Calculated properties

crystal & space group & case & functional & remark & formation energy [eV] \\
\hline
BaPdGeSi2 & I4mm & neutral Pd vacancy, 45-atom cell, from the pure elements & GGA-PBEsol & - & 2.93 \\
Ca2Cu4ZnSi3 & P-4m2 & neutral Zn-on-Cu antisite (site 2 of 3), 30-atom cell, from the pure elements & r²SCAN & - & 0.03 \\
BaHfAs2 & R-3m & neutral As vacancy, 28-atom cell, from the pure elements & HSE & doubtful: it includes the strain energy of another functional's geometry & 3.16 \\
MgVGe & P4/nmm & neutral Ge interstitial, 24-atom cell, from the pure elements & PET-OMAD-S (machine-learned potential) & - & 2.84 \\
Cu3AsS4 & P-43m, No. 215 & neutral As antisite on the S site (AsS), 32-atom supercell, referenced to the pure elements & r2SCAN+SOC & doubtful: it includes the strain energy of another functional's geometry & 1.09 \\
TaNbW6 & Cmmm, No. 65 & neutral Ta antisite on the Nb site (TaNb), 32-atom supercell, referenced to the pure elements & vdW-DF3-opt2 & doubtful: it includes the strain energy of another functional's geometry & -0.11 \\
Ge6SSe4Te & P3m1, No. 156 & neutral S antisite on the Se site (SSe) (site 4 of 4), 36-atom supercell, referenced to the pure elements & SevenNet-l3i5 (machine-learned potential) & - & 0.01 \\
TaNb7N5 & Amm2 & neutral H interstitial, 26-atom cell, from the pure elements & r²SCAN & - & -0.24 \\
Sc6P2S3O & P-1, No. 2 & neutral Sc monovacancy (VSc) (next to 3 P and 3 S), 36-atom supercell, referenced to the pure elements & HSE & doubtful: it includes the strain energy of another functional's geometry & 2.60 \\
V2RhC & P63/mmc, No. 194 & neutral Rh monovacancy (v_Rh), 32-atom supercell, referenced to the pure elements & HSE & doubtful: it includes the strain energy of another functional's geometry & 3.02 \\
BaSc2Pt2 & I4/mmm, No. 139 & neutral Sc monovacancy (VSc), 25-atom supercell, referenced to the pure elements & GGA-PBEsol & - & 1.82 \\
TaRu3 & P63/mmc & neutral Ta-on-Ru antisite, 24-atom cell, Ru-rich & PET-OMat-S (machine-learned potential) & - & 0.40 \\
Ti10Ge3Si3 & Amm2, No. 38 & neutral Si monovacancy (VSi) (site 2 of 2), 32-atom supercell, referenced to the pure elements & PET-MAD-S 1.6 (machine-learned potential) & - & 3.60 \\
Pb2AsI & R3m, No. 160 & neutral I monovacancy (VI), 28-atom supercell, referenced to the pure elements & GGA-PBEsol & - & 2.11 \\
MgAgZn2Se4 & I-42m, No. 121 & neutral Ag antisite on the Mg site (AgMg), 32-atom supercell, referenced to the pure elements & GGA-PBEsol & - & 2.43 \\
LaH2Cl & - & neutral H monovacancy (VH) (6-fold site) in a sheet, 72-atom supercell, referenced to the pure elements & GGA-PBEsol & - & 1.12 \\